{"formula": "ordered Ba0.5Sr0.5Al", "sg": "Cmcm", "xc": "HSEsol", "electronic DOS in a window of about ±0.2 eV centered on the Fermi energy [states/eV per atom]": 0.366}
{"formula": "Ca2MgAu4Ga3", "sg": "P-4m2", "case": "neutral point defect V_Au (site 3 of 3), 30-atom cell", "xc": "DFT (LDA)", "electronic DOS in a window of about ±0.4 eV centered on the Fermi energy [states/eV per atom]": 0.447}
{"formula": "ordered Sr0.75Ca0.25S(110)", "sg": "P4/mmm", "case": "5.9 Å film", "xc": "DFT-HSE06", "E_surf [J/m2]": 0.40}
{"formula": "Sc3TiIr4(110)", "sg": "P4/mmm", "case": "6.6 Å film", "xc": "DFT-PBEsol", "work function Φ [eV]": 4.31}
{"formula": "Sn6Te4S5", "sg": "P1", "xc": "DFT (LDA)", "remark": "doubtful: it includes the strain energy of another functional's geometry", "Sn2Te3–Sn2S3 mixing energy (R-3m endmembers as reference) [meV atom⁻¹]": 31.38}
{"formula": "LiLa2FeO6", "sg": "R-3", "case": "point defect Lu_La, 25% Lu", "xc": "DD-RSH-CAM", "remark": "not the ground state", "theoretical max. energy gap near E_F [eV]": 1.855, "theoretical energy gap between occupied and unoccupied states [eV]": 1.855, "net spin magnetization integrated over the cell [Bohr magnetons]": 6, "highest spin magnetic moment among all atomic sites [Bohr magnetons]": 3.480}
{"formula": "Cu2GeTe3", "sg": "Imm2", "case": "Cd substituting for Cu, 10% Cd", "xc": "r²SCAN+D3(BJ)-ATM+SOC", "electronic DOS in a window of about ±0.4 eV centered on the Fermi energy [states/eV per atom]": 0.197}
{"formula": "Fr4HgAsP", "sg": "P21/m", "xc": "PET-MAD-S 1.6 (machine-learned potential)", "bulk elastic modulus [GPa]": 15}
{"formula": "InGa2AlSe4", "sg": "P3m1", "case": "neutral point defect V_Ga (site 4 of 4), 48-atom cell", "xc": "r²SCAN+D3(BJ)", "average nearest-neighbor outward relaxation at the defect site [Å]": -0.285, "maximum atomic displacement in the host lattice [Å]": 1.255}
{"formula": "Rh4PtAl5(110)", "sg": "P4/mmm", "case": "8.3 Å film", "xc": "DFT-PBEsol", "electronic DOS in a window of about ±0.2 eV centered on the Fermi energy [states/eV per atom]": 0.460}
{"formula": "Pt7Cu5", "sg": "P4mm", "xc": "DFT-r2SCAN", "unit-cell parameter a [Å]": 2.756, "cell parameter along the c axis [Å]": 21.71}
{"formula": "Ti2CrIr", "sg": "P4/mmm", "case": "point defect Mn_Cr, 25% Mn", "xc": "mBEEF", "electronic DOS in a window of about ±0.4 eV centered on the Fermi energy [states/eV per atom]": 0.552, "spin polarization P close to the Fermi level [%]": -62.36}
{"formula": "Pd5Zn", "sg": "P-62m", "xc": "DFT-PBEsol", "bulk elastic modulus [GPa]": 190}
{"formula": "orthorhombic WP", "case": "point defect Zr_W, 1 in 16", "xc": "DFT-r2SCAN", "electronic DOS in a window of about ±0.4 eV centered on the Fermi energy [states/eV per atom]": 0.442}
{"formula": "Hf6Zn4InPb", "sg": "I4/mmm", "xc": "HSE12s", "theoretical band gap E_g [eV]": 0.00}
{"formula": "TaVSi", "sg": "P4/nmm", "xc": "r²SCAN+SOC", "electronic DOS in a window of about ±0.2 eV centered on the Fermi energy [states/eV per atom]": 0.509}
{"formula": "ordered Mg0.5Zn0.5O", "sg": "P-421m", "case": "neutral point defect V_O (next to 3 Mg and 1 Zn), 32-atom cell, from the pure elements", "xc": "DFT (LDA)", "remark": "doubtful: it includes the strain energy of another functional's geometry", "ΔE_f [eV]": 5.61}
{"formula": "PdGeS2Se", "sg": "C2/m", "xc": "DFT (LDA)", "theoretical max. energy gap near E_F [eV]": 0.916, "theoretical energy gap between occupied and unoccupied states [eV]": 0.916}
{"formula": "baddeleyite-type TiO2", "sg": "P21/c", "case": "In substituting for Ti, 1 in 8", "experiment": "undoped TiO2 (tetragonal): band gap 3.05 eV", "xc": "DFT-HSE06", "theoretical max. energy gap near E_F [eV]": 3.567, "theoretical energy gap between occupied and unoccupied states [eV]": 0.000}
{"formula": "Ga3AlAs4", "sg": "P3m1", "experiment": "Ga0.75Al0.25As (alloy, F-43m): band gap 1.81 eV (film, 300 K, direct, reflectivity)", "xc": "SCAN", "theoretical max. energy gap near E_F [eV]": 0.826, "theoretical energy gap between occupied and unoccupied states [eV]": 0.826}
{"formula": "Sn4S3Se3Te2", "sg": "Pm", "case": "neutral point defect V_Sn (next to 2 S and 4 Se), 24-atom cell, from the pure elements", "xc": "r²SCAN+D3(BJ)", "remark": "doubtful: a reported test of magnetic order or of stability may not show what is said of it", "ΔE_f [eV]": 3.54}
{"formula": "Ti3Pd3Ge2Si(10-10)", "sg": "P-62m", "case": "5.7 Å film", "xc": "HSEsol", "electronic DOS in a window of about ±0.2 eV centered on the Fermi energy [states/eV per atom]": 0.592}
{"formula": "GeP", "sg": "R-3m", "experiment": "GeP (tetragonal high-pressure phase (distorted NaCl), quenched, I4mm): density 4.9 g/cm³ (X-ray density)", "xc": "r²SCAN+D3(BJ)", "unit-cell parameter a [Å]": 3.620, "cell parameter along the c axis [Å]": 22.85, "density [g/cm^3]": 3.981, "mean nearest-neighbour distance [Å]": 2.334, "mean nearest-neighbour (NN) distance of germanium for a coordination number of 4 [Å]": 2.361}
{"formula": "Cd5HgS2Se4", "sg": "P3", "case": "Sb substituting for S (next to 3 Cd and 1 Hg), 25% Sb", "xc": "DFT-r2SCAN", "unit-cell parameter a [Å]": 7.454, "cell parameter along the c axis [Å]": 7.106, "mean dopant–neighbour distance over the 4 closest atoms [Å]": 2.743, "relative change in mean atomic volume [%]": 2.619}